{"compound": "CdI6Pb2", "space_group": "No. 162", "system": "ε_biax = -0.75% in the (0001) plane", "method": "LDA", "remark": "without LO-TO splitting", "maximum zone-center phonon frequency (no LO-TO splitting) [1/cm]": 130}
{"compound": "Ti3AlC", "space_group": "Pm-3m", "system": "+2.4% biaxial strain in the (001) plane", "method": "PBEsol", "remark": "without LO-TO splitting", "maximum zone-center phonon frequency (no LO-TO splitting) [1/cm]": 730}
{"compound": "KSSeTl", "space_group": "No. 46", "system": "[010] axis strained by +2.25%, remaining dimensions unchanged", "method": "r2SCAN", "remark": "without LO-TO splitting", "maximum zone-center phonon frequency (no LO-TO splitting) [1/cm]": 270}
{"compound": "ordered EuFe2As0.5P1.5", "space_group": "No. 38", "method": "PET-OMat-S (machine-learned potential)", "remark": "without LO-TO splitting", "maximum zone-center phonon frequency (no LO-TO splitting) [1/cm]": 403}